Ge3≡Ge• dangling bond near the GeO$_{2}$/Ge(001) interface, 1.5 Å into the Ge from interface 2, total charge 0, reaction: Ge• + H2O → Ge-OH + H / r2SCAN+rVV10 + transition-state theory with a kT/h prefactor (remark: one path at one site in one model; more than one step, with one saddle converged; not checked against measurements) / log₁₀ of the forward reaction rate (s⁻¹) including zero-point energy at 125 °C: -4.1 / log₁₀ of the forward reaction rate (s⁻¹) including zero-point energy at 400 °C: 3.1
HfO2/SiO2 on Si(110), Si dangling bond (backed by three Si, a centre of the Pb family) near the interface, 0.6 Å into the Si from interface 4, the lower (110) face of Si against SiO2, total charge 0, reaction: Si• + H2 → Si-H + H / LC-ωPBE + transition-state theory with a kT/h prefactor (remark: one path at one site in one model; the released atom ends up bonded, not free; the same calculation in HSE06 missed its lab check) / log₁₀ of the forward reaction rate (s⁻¹) including zero-point energy at 125 °C: -2.0 / log₁₀ of the forward reaction rate (s⁻¹) including zero-point energy at 400 °C: 4.3 / decadic logarithm of the ZPVE-corrected rate constant of the reverse reaction in s⁻¹ at 125 °C: -2.9 / decadic logarithm of the ZPVE-corrected rate constant of the reverse reaction in s⁻¹ at 400 °C: 3.8
a regular Si-N bond near the interface of nitrided SiO2 on Si(001), 1.5 Å into the amorphous SiO2 from interface 1, total charge 0, reaction: Si-N + HCl → Si-Cl + H-N / r2SCAN + transition-state theory with a kT/h prefactor (remark: one path at one site in one model; may include a change elsewhere in the stack; not checked against measurements) / log₁₀ of the forward reaction rate (s⁻¹) including zero-point energy at 125 °C: -22.1 / log₁₀ of the forward reaction rate (s⁻¹) including zero-point energy at 400 °C: -7.5 / decadic logarithm of the ZPVE-corrected rate constant of the reverse reaction in s⁻¹ at 125 °C: -14.3 / decadic logarithm of the ZPVE-corrected rate constant of the reverse reaction in s⁻¹ at 400 °C: -2.9
O vacancy near the SiO$_{2}$/Si$_{0.75}$Ge$_{0.25}$(001) interface, with Si$_{0.75}$Ge$_{0.25}$ strained to Si, 5.7 Å into the amorphous SiO2 from interface 1, total charge 0, reaction: Si-Si + HF → Si-F + H-Si / r2SCAN+rVV10 + transition-state theory with a kT/h prefactor (remark: one path at one site in one model; the reactants have a lower arrangement; not checked against measurements) / log₁₀ of the forward reaction rate (s⁻¹) including zero-point energy at 125 °C: -0.7 / log₁₀ of the forward reaction rate (s⁻¹) including zero-point energy at 400 °C: 5.1
SiO$_{2}$ on Si$_{0.5}$Ge$_{0.5}$(001) strained to the silicon lattice, Si dangling bond (backed by two Si and one Ge, a model of the Pb1 centre) near the interface, 1.0 Å into the Si0.5Ge0.5 from interface 1, total charge 0, reaction: Si• + NH3 → Si-NH2 + H / LC-ωPBE + transition-state theory with a kT/h prefactor (remark: one path at one site in one model; the bonds that change differ from those named; the released atom ends up bonded, not free; not checked against measurements) / log₁₀ of the forward reaction rate (s⁻¹) including zero-point energy at 125 °C: -8.4 / log₁₀ of the forward reaction rate (s⁻¹) including zero-point energy at 400 °C: 0.5